HSE06 predicts that Y2GeMoO8 [#82] has an E_form of -2.74 eV/atom.
vdW-DF3-opt2 gives Ba3MgGe2 [#72] (remark: doubtful: it includes the strain energy of another functional's geometry) an E_form of -0.51 eV/atom.
SevenNet-l3i5 (machine-learned potential) predicts that Ag4TaNb3O12 [#229] has an E_form of -1.79 eV/atom.
PBEsol gives BiSO3F [P21/m] an E_form of -1.53 eV/atom.
SevenNet-l3i5+D3(BJ) (machine-learned potential) predicts that Be2SnGeP4 [#82] has an E_form of -0.25 eV/atom.
r2SCAN+D4 predicts that NaBeP [#129] (remark: doubtful: it includes the strain energy of another functional's geometry) has an E_form of -0.56 eV/atom.
HSE06 predicts that ordered PbSe0.75Te0.25 [#69] has an E_form of -0.56 eV/atom.
r2SCAN predicts that CoAg [#164] (remark: doubtful: it includes the strain energy of another functional's geometry) has an E_form of 0.25 eV/atom.